Calculated properties

crystal & case & functional & remark & result \\
\hline
Pd at the Σ13 (431) symmetric tilt grain boundary about [-111] in bcc Mo & 1 solute atom per 1.01 nm² & DFT (PBEsol) & only its sign in r2SCAN was checked against measurements & change in ideal work of separation per segregant atom, Rice-Wang thermodynamic model, segregant remaining at its as-fractured site (negative if embrittling) -0.78 eV \\
interfacial Ag in the Rh(111)/Si3N4(0001) coincidence interface (beta polymorph of Si3N4) & 1 solute per 1.56 nm², 25:3 surface unit cell match, twist angle 30°, Si3N4 strain 2% and 2% & r2SCAN meta-GGA & this method missed its lab check; an idealized interface, with no sites tried inside the Si3N4; the host has moments that may be an artifact; the fracture surfaces are metastable & Rice-Wang change in work of separation per solute atom, solute on the Rh fracture surface (negative if embrittling) -0.04 eV; change in work of separation per area for cleavage that leaves the solute on rhodium 0.00 J/m^2 \\
Al in place of Ni at the Pnma NiSi(010)–2L graphene coincidence interface & 1 solute per 1.13 nm², 4:21 surface-cell coincidence, twist 12.6°, graphene strain 2.4% and 1% & r2SCAN+rVV10 & the same calculation in r2SCAN missed its lab check; an idealized interface, with no sites tried inside the graphene & Rice-Wang change in cleavage work per impurity atom (negative when embrittling), impurity left on the NiSi side of the cleaved interface -0.15 eV; change in Griffith work of interfacial separation due to the solute, per unit area, solute on the NiSi free surface after cleavage -0.02 J/m^2 \\
Ru at the Ir(111)/bilayer graphene coincidence interface & 1 solute per 0.83 nm², 13:16 surface-cell coincidence, twist 13.9°, graphene strain -0.5% and -0.5% & RPBE+D4 & the same calculation in r2SCAN missed its lab check; an idealized interface, with no sites tried inside the graphene & change in work of separation per solute atom (Rice-Wang model, solute left on the graphene surface, negative for embrittlement) 5.77 eV \\